r²SCAN predicts that orthorhombic HgNiO in Cmmm, no. 65 has a mean Ni spin moment together with the spin it induces in its surroundings of 1.3 μB.
r²SCAN predicts that MgFeCrO4 in Imma has a paramagnetic Curie–Weiss temperature of -217 K.